Calculations on Zr incorporated on the Nb sublattice in ordered Ta0.5Nb0.5W (F-43m) (1 in 8) with HISS yield a density of states within about 0.4 eV of the Fermi level of 0.631 states/eV per atom.

With r2SCAN meta-GGA, we obtain for S substituting for O in Fe3AuO (Cmcm) (1 in 6) a density of states within about 0.4 eV of the Fermi level of 0.482 states/eV per atom, a spin polarisation near the Fermi level of -58.31 %, a net spin moment of the cell of 57.13 μB and a largest spin moment on one atom of 3.240 μB.

With DFT (PBEsol), we obtain for Sc incorporated on the Y sublattice (17-fold site) in Y3Ag3Ga8 (C2/m) (1 in 6) a density of states within about 0.4 eV of the Fermi level of 0.306 states/eV per atom.

Calculations on ZrPd2 (I4/mmm) with DFT (PBEsol) yield a density of states within about 0.4 eV of the Fermi level of 0.560 states/eV per atom.

Calculations on a neutral missing Ag atom (site 4 of 5) in Au5Ag7 (Pmm2) (36-atom cell) with r2SCAN+SOC yield a density of states within about 0.4 eV of the Fermi level of 0.273 states/eV per atom.

Calculations on a neutral Ga vacancy in Fe6Ga2B (P31m) (27-atom cell) with HSE06 hybrid DFT yield a density of states within about 0.4 eV of the Fermi level of 0.205 states/eV per atom, a spin polarisation near the Fermi level of -32.00 % and a largest spin moment on one atom of 3.101 μB.

Calculations on Mg4PtSn (R-3m) with r2SCAN+SOC yield a density of states within about 0.4 eV of the Fermi level of 0.387 states/eV per atom.

With r2SCAN+SOC, we obtain for a neutral missing Hg atom in LaPdHg (P31m) (27-atom cell) a density of states within about 0.4 eV of the Fermi level of 0.671 states/eV per atom.